Calculated properties

DFT (PBEsol) run on MgPb3S3Se (R3m) finished: volume per atom = 24 Å³/atom
DFT (PBEsol) run on TaWIrCo5 (Amm2, orthorhombic) (remark: without LO-TO splitting) finished: highest Γ-point phonon frequency = 296 cm⁻¹
HSEsol run on Nb3Ni2 (P6_3/mmc, hexagonal), strained +1.12% in shear between [11-20] and [0001] finished: density of states N(E) averaged over approximately EF ± 0.2 eV = 0.817 states/eV per atom
M06-SX run on Cd3Zn3SSe5 (P3m1) finished: calculated band gap = 1.7 eV
r2SCAN+rVV10 run on Zr2VCo2Cu (P21/m) finished: density of states N(E) averaged over approximately EF ± 0.4 eV = 0.983 states/eV per atom, energy relative to the ordered C2/m structure = -15.27 meV atom⁻¹
GLLB-SC run on PbFBr, isolated sheet, lattice fixed to that of PbFI finished: calculated band gap = 5.4 eV
DFT (PBEsol) run on Ba2PbTe3 (P-3m1) finished: elastic stiffness constant C13 = 28.83 GPa, elastic stiffness constant C33 = 51.32 GPa, elastic stiffness constant C44 = 30.96 GPa, isotropic Poisson ratio (VRH) = 0.274, speed of sound (longitudinal, polycrystalline) = 3.152 km/s, polycrystalline transverse sound velocity = 1.758 km/s
hybrid DFT (HSE06) run on Ti3MoRu3Co (P4mm, tetragonal), (100)-plane biaxial strain: +1% finished: density of states N(E) averaged over approximately EF ± 0.2 eV = 0.282 states/eV per atom, spin polarisation in the vicinity of the Fermi level = 8.85 %, largest atomic spin magnetic moment = 1.991 μ_B
optPBE-vdW run on Hg3Zn5S6Se2 (P3m1, trigonal), (0001)-plane biaxial strain: +1.6% finished: elastic strain energy = 3.202 meV atom⁻¹, average in-plane stress (tensile positive) = 1.419 GPa
optB88-vdW run on La2Pt3Ag3 (Amm2, orthorhombic) finished: calculated band gap = 0.0 eV
rVV10 run on C7H8Se (P2_1, monoclinic), at 1 GPa finished: frequency of the lowest Γ-point optical mode (negative values denote imaginary frequencies) = 39.65 cm⁻¹
DFT (r2SCAN) run on RuCoPt2Al6 (P3m1, trigonal) finished: volumetric mass density = 7.807 g cm⁻³, mean NN distance = 2.483 Å, length of lattice vector a = 4.135 Å, cell parameter along the c axis = 10.23 Å, average of the 11 shortest interatomic distances from the Pt site = 2.659 Å
MACE-MPA-0 (machine-learned potential) run on Hg3Zn4Te7 (R3m, rhombohedral), (0001)-plane biaxial strain: -3% finished: volume per atom = 31 Å³/atom
hybrid DFT (HSE06) run on NaInHfF6 (P312, trigonal), (10-10)-plane biaxial strain: +3% finished: cell parameter along the c axis = 5.912 Å, volumetric mass density = 4.013 g cm⁻³, mean NN distance = 2.123 Å, minimum first-shell coordination distance d_min of In = 2.809 Å, largest In–ligand distance in the first coordination shell = 2.949 Å, strain along the (10-10) plane normal = -2.616 %
hybrid DFT (HSE06) run on Co4As4Te3Se (R3, rhombohedral), lattice fixed to that of Ir4As4Te3Se finished: calculated band gap = 1.0 eV
SevenNet-l3i5 (machine-learned potential) run on CrRh4CuAl2 (P4/mmm) finished: volume per atom = 13 Å³/atom
PET-MAD-S 1.6 (machine-learned potential) run on ordered NbSe0.75S1.25 (P3m1, trigonal) (remark: doubtful: it includes the strain energy of another functional's geometry) finished: enthalpy of formation = -1.1 eV/atom
HSE06+BSE run on lanthanum zirconium oxide (C2/m, monoclinic), (001)-plane biaxial strain: -3% finished: index of refraction at 589 nm (excitons included) = 1.990
hybrid DFT (HSE06) run on thoreaulite (Ta2SnO6), -1% uniaxial deformation along [010] finished: calculated smallest valence-to-conduction band gap at the same k-point = 3.122 eV, elastic strain energy = 0.626 meV atom⁻¹, uniaxial stress (tension positive) = -1.544 GPa
DFT (r2SCAN) run on Pt3Al (Pm-3m, cubic), (110)-plane biaxial strain: -1.6% finished: density of states N(E) averaged over approximately EF ± 0.2 eV = 0.629 states/eV per atom, avg. Fermi velocity vF = 4.076 10⁵ m/s, elastic strain energy = 10.10 meV atom⁻¹, average in-plane stress (tensile positive) = -6.841 GPa
DFT-LDA run on Ag2Ge3 (P63/mmc) (remark: doubtful) finished: density of states N(E) averaged over approximately EF ± 0.2 eV = 0.484 states/eV per atom
DFT-LDA run on C10H8As3O6Ta (C2) finished: calculated band gap = 1.6 eV
hybrid DFT (HSE06) run on CaTiPb2O6 (P4mm, tetragonal), +1.5% (001) biaxial strain, out-of-plane dimension fixed finished: calculated band gap = 1.4 eV
HSE06+D3 run on Mg2SOCl2 (C2, monoclinic) finished: calculated smallest valence-to-conduction band gap at the same k-point = 4.143 eV, mh* (harmonic average over directions) = 1.270 m_e